DFT results

crystal & case & functional & remark & mean length of the bonds involved in the stretch [angstrom] & interatomic force constant along the bond axis, from the Cartesian Hessian [eV/Å²] & fraction of the band's vibrational character from the assigned motion [%] \\
\hline
SiO$_{2}$(101) (α-cristobalite, 4.9 single silanols/nm²) & band of the Si-O stretch of O bonded to Hf and Si (mixed with the bend of OH bonded to Hf and Si; one mode per cell) at the reacting site after the step O-HfCl3* + Me2NNH2 → O-HfCl2(NHNMe2)* + HCl (earlier: HfCl4 binds at O-H and loses Cl as HCl), 1.6 nm² cell & r2SCAN+rVV10 & the product may have lower forms & 1.605 & 26.4 & 41 \\